Computed values

| crystal | space group | system | method | remark | result |
|---|---|---|---|---|---|
| WC-type molybdenum mononitride | - | (11-20) facet, film 5.7 angstroms in thickness | LDA | - | density of electronic states g(E) within roughly 0.2 eV on either side of the Fermi level 0.485 states/eV per atom |
| ThPt2Si2 | P4/nmm, #129 | (100) facet, film 4.3 angstroms in thickness | r2SCAN+SOC | - | density of electronic states g(E) within roughly 0.2 eV on either side of the Fermi level 0.713 states/eV per atom |
| eta-MgZn2 | - | (10-10) facet, film 8.9 angstroms in thickness | GGA-PBEsol | doubtful | density of electronic states g(E) within roughly 0.2 eV on either side of the Fermi level 0.303 states/eV per atom |
| Cd2NF | R-3m, #166 | (11-20) facet, film 5.2 angstroms in thickness | RPBE | - | density of electronic states g(E) within roughly 0.2 eV on either side of the Fermi level 0.470 states/eV per atom |
| Hf3Ge2 | P4/mbm, #127 | (100) facet, film 3.5 angstroms in thickness | rev-vdW-DF2 | - | density of electronic states g(E) within roughly 0.2 eV on either side of the Fermi level 1.382 states/eV per atom |
| Mg2Cu3Si | P63/mmc, #194 | (10-10) facet, film 4.3 angstroms in thickness | r²SCAN | doubtful | density of electronic states g(E) within roughly 0.2 eV on either side of the Fermi level 0.441 states/eV per atom |
| PtNiGe2 | P21/c, #14 | (010) facet, film 5.9 angstroms in thickness | r²SCAN | - | density of electronic states g(E) within roughly 0.2 eV on either side of the Fermi level 0.361 states/eV per atom |
| vanadium disulfide (VS2) | P-3m1, #164 | isolated sheet, 3-layer | r²SCAN | - | density of electronic states g(E) within roughly 0.2 eV on either side of the Fermi level 0.671 states/eV per atom |
| 2H-lanthanum dibromide | P63/mmc, #194 | isolated sheet, 4-layer | GGA-PBEsol | - | density of electronic states g(E) within roughly 0.2 eV on either side of the Fermi level 1.456 states/eV per atom |
| ordered Ta0.25Nb0.75 | Fm-3m, #225 | (110) facet, film 11.7 angstroms in thickness | WC+SOC | - | density of electronic states g(E) within roughly 0.2 eV on either side of the Fermi level 1.450 states/eV per atom |
| D022 NbPd3 | - | (100) facet, film 5.8 angstroms in thickness | GGA-PBEsol | - | density of electronic states g(E) within roughly 0.2 eV on either side of the Fermi level 0.935 states/eV per atom |
| Nb3B2 | P4/mbm, #127 | (100) facet, film 12.3 angstroms in thickness | GGA-PBEsol | - | density of electronic states g(E) within roughly 0.2 eV on either side of the Fermi level 0.512 states/eV per atom |
| tantalum monocarbide (TaC) | - | (001) slab, thickness ~11 Å, Nb replacing the outermost Ta atoms | BLYP | - | density of electronic states g(E) within roughly 0.2 eV on either side of the Fermi level 0.343 states/eV per atom |
| C49 titanium disilicide | - | - | GGA-PBE | - | density of electronic states g(E) within roughly 0.2 eV on either side of the Fermi level 0.271 states/eV per atom |
| HfMoN2 | P-6m2, #187 | (11-20) facet, film 4.4 angstroms in thickness | GGA-PBE | - | density of electronic states g(E) within roughly 0.2 eV on either side of the Fermi level 0.669 states/eV per atom |
| Fe2PtNi | Pmmm, #47 | (110) facet, film 8.5 angstroms in thickness | GGA-PBEsol | - | density of electronic states g(E) within roughly 0.2 eV on either side of the Fermi level 0.882 states/eV per atom; DOS spin polarization near E_F -57.85 %; maximum local spin moment 2.862 μ_B |
| CuSc | Cmcm, #63 | - | LDA (VWN) | - | density of electronic states g(E) within roughly 0.2 eV on either side of the Fermi level 0.835 states/eV per atom |
| VSSe | P63mc, #186 | isolated sheet, 1 ML | LDA | - | density of electronic states g(E) within roughly 0.2 eV on either side of the Fermi level 0.762 states/eV per atom; DOS spin polarization near E_F -7.92 %; maximum local spin moment 0.590 μ_B |
| Y2Pd2Pb | P4/mbm, #127 | (100) facet, film 3.9 angstroms in thickness | rev-vdW-DF2 | doubtful | density of electronic states g(E) within roughly 0.2 eV on either side of the Fermi level 0.756 states/eV per atom |
| YCl | R-3m | sheet, 1 layer | r2SCAN+rVV10 | - | density of electronic states g(E) within roughly 0.2 eV on either side of the Fermi level 1.797 states/eV per atom |
| C54 TiGe2 | Fddd | (100) surface, 6.3 Å film | GGA-PBEsol | - | density of electronic states g(E) within roughly 0.2 eV on either side of the Fermi level 0.857 states/eV per atom |
| Re3Co | - | (10-10) slab, with a thickness of about 9 Å | r²SCAN | - | density of electronic states g(E) within roughly 0.2 eV on either side of the Fermi level 0.837 states/eV per atom |
| RuPdSi4 | R-3m | (11-20) surface, 8.1 Å film | revPBE | - | density of electronic states g(E) within roughly 0.2 eV on either side of the Fermi level 0.433 states/eV per atom |
| LaNiSi | I41md, #109 | - | GGA-PBE | - | density of electronic states g(E) within roughly 0.2 eV on either side of the Fermi level 0.746 states/eV per atom |
| β-Sn | I41/amd | (100) surface, 11.9 Å film | GGA-PBE | - | density of electronic states g(E) within roughly 0.2 eV on either side of the Fermi level 0.511 states/eV per atom |
| fluorite-type platinum dialuminide | - | (110) facet, film 10.5 angstroms in thickness | PW91 | doubtful | density of electronic states g(E) within roughly 0.2 eV on either side of the Fermi level 0.439 states/eV per atom |
| sodium iron arsenide (NaFeAs) | P4/nmm, #129 | (100) facet, film 7.7 angstroms in thickness | r²SCAN | doubtful | density of electronic states g(E) within roughly 0.2 eV on either side of the Fermi level 1.089 states/eV per atom |
| HfVN2 | P-6m2 | - | GGA-PBE | - | density of electronic states g(E) within roughly 0.2 eV on either side of the Fermi level 0.442 states/eV per atom; average electron speed at the Fermi level 3.277 10⁵ m/s |
| niobium metal (Nb) | Im-3m, #229 | - | GGA-PBEsol | - | density of electronic states g(E) within roughly 0.2 eV on either side of the Fermi level 1.475 states/eV per atom; average electron speed at the Fermi level 5.752 10⁵ m/s |
| fluorite-type cobalt disilicide | - | - | PW91 | - | density of electronic states g(E) within roughly 0.2 eV on either side of the Fermi level 0.338 states/eV per atom; average electron speed at the Fermi level 7.576 10⁵ m/s |
| TiNiSi2 | Pmn21, #31 | (100) facet, film 7.6 angstroms in thickness | GGA-PBE | - | density of electronic states g(E) within roughly 0.2 eV on either side of the Fermi level 0.476 states/eV per atom |
| Pt3Se4S2 | R3 | - | optB88-vdW | doubtful: it relaxed to a cell whose proportions differ from the given one's by over 8% | density of electronic states g(E) within roughly 0.2 eV on either side of the Fermi level 0.082 states/eV per atom |